B₄C (No. 8), carbon-site bismuth, substitutional site 2a, coordination number 6 with B ligands, mean bond length at the site 1.74 Å by r²SCAN => nearest-neighbour distance d_NN of Bi (neighbour: B), charge +1 1.96 Å, magnitude of the Bi displacement from its lattice site for defect charge +1 0.39 Å, nearest-neighbour distance d_NN of Bi (neighbour: B), charge -1 2.02 Å, magnitude of the Bi displacement from its lattice site for defect charge -1 0.45 Å